Calculated properties

[HISS] Al5PSb4 [R3m], (11-20) surface, 8.5 Å film: calculated smallest direct gap = 1.973 eV
[DFT (PBEsol)] tetragonal ZrTiN2 (001) surface [I41/amd], 4.4 Å film: work function = 2.50 eV
[HSE06 hybrid DFT] ferroelectric LiNbO3, Pd substituting for Li, 1 in 14: calculated gap between filled and empty levels = 2.116 eV, net spin moment of the cell = 1 μB, largest spin moment on one atom = 0.763 μB
[DFT-LDA] gamma-InSe [R3m]: calculated gap between filled and empty levels = 0.199 eV
[DFT-LDA] tetragonal Cs2CaCl2I2 [I4/mmm] (remark: doubtful: it includes the strain energy of another functional's geometry): formation energy = -2.18 eV/atom
[HLE16] rhombohedral Li3CuCl4 [R3m]: mean electronic relative permittivity = 2.249, long-wavelength refractive index (mean over directions) = 1.500, birefringence (extraordinary less ordinary index) = -0.014
[r2SCAN meta-GGA] orthorhombic MoW3Pt8 [Immm]: density of states within about 0.4 eV of the Fermi level = 0.705 states/eV per atom, energy of mixing from MoPt2 and WPt2 in the P6/mmm structure = -0.674 meV/atom
[rVV10] monoclinic Sn3Pt2S10 [C2/m], 2D sheet, 2 layers: ionization energy = 6.36 eV
[OFR2] rhombohedral Sc8P3S4O [R-3m]: density of states within about 0.4 eV of the Fermi level = 0.409 states/eV per atom
[DFT (PBEsol)] rhombohedral MnHgTe2 (11-20) surface [R-3m], 3.8 Å film: ionization energy = 4.85 eV
[HSE06 hybrid DFT] orthorhombic BaHfS3 [Cmcm]: calculated smallest direct gap = 1.211 eV
[r²SCAN+rVV10] tetragonal BaSc2O4 [I41/amd], Lu substituting for Sc, 1 in 8: substitution energy = -0.09 eV